{"compound": "hexagonal LuH3(0001) surface", "system": "3 H termination above H", "method": "DFT (r2SCAN)", "tensile surface stress averaged over directions [N/m]": 1.6}
{"compound": "La3In5(111) surface", "space_group": "Cmcm", "system": "In termination above In and La", "method": "DFT (r2SCAN)", "tensile surface stress averaged over directions [N/m]": 0.5}
{"compound": "Hg3Te2Se(130) surface", "space_group": "Imm2", "system": "half a plane of Hg termination above Te2Se", "method": "r2SCAN+rVV10", "tensile surface stress averaged over directions [N/m]": 0.4}
{"compound": "CeMnGe(001) surface", "space_group": "P4/nmm", "system": "Ce termination above Ge", "method": "DFT (r2SCAN)", "tensile surface stress averaged over directions [N/m]": 0.9}